RPA@PBEsol//r²SCAN+rVV10 run on NH3 adsorbate on a fluorinated α-Al2O3(0001) slab, 15.3 bridging F atoms/nm², molecular adsorbate, areal density 0.73 nm⁻² (remark: not checked against measurements) finished: ΔE_ads (negative means binding) = -0.11 eV
optB88-vdW//rev-vdW-DF2 run on atomic Ru adsorbed on Ru(0001) precovered with 9.8 NH per nm², 1.02 nm² surface supercell (remark: the same calculation in rev-vdW-DF2 missed its lab check on clean surfaces) finished: ΔEf (reference: Ru(s)) = 2.25 eV, coverage-induced change in adsorption energy from the clean surface (positive if weaker) = 0.99 eV
r²SCAN with spin–orbit coupling + Boltzmann transport with a constant relaxation time run on PdSc2 (Fd-3m), cell and coordinates from the r²SCAN meta-GGA (remark: the same calculation in r2SCAN missed its lab check on Hall coefficients for a constant mean free path; it has a gap, or nearly one, in some functional, so may be no metal) finished: ordinary RH (295 K, B → 0) = 13.5 ×10⁻¹⁰ m³/C
PBEsol on HSE06 geometries run on beta-trisilicon tetranitride, Pt_Si defect, charge -3, spin 1/2, about C1 symmetry, nucleus: Si with 4 N at 1.66 to 1.77 Å, 3.26 Å from the atom with the most spin finished: N↑ − N↓ in the atom's Voronoi cell = 0.009 electrons